SrCaF4 in P4/nmm by r²SCAN => calculated smallest direct gap 7.40 eV
CsInBiSb in C2/m by HSE06 => calculated smallest direct gap 1.38 eV
TaBO4 (tantalum borate) in Pmn21 by r²SCAN => calculated smallest direct gap 3.48 eV, calculated band gap with SOC 3.37 eV
HfBr4 in P2/c by HSE06 => calculated smallest direct gap 4.22 eV
Cs2HgPdI6 in I4/mmm by HSEsol => calculated smallest direct gap 2.15 eV, density 5.37 g/cm^3, energy relative to competing phases 19 meV/atom
Na3LaZnS4 in R3m by r2SCAN+rVV10 => calculated smallest direct gap 2.15 eV
HgSi2O5 in C2 by r2SCANh => calculated smallest direct gap 5.15 eV, density 4.19 g/cm^3, energy relative to competing phases 48 meV/atom
Lu(OH)3 (lutetium hydroxide) in Cc by HSE06 => calculated smallest direct gap 6.51 eV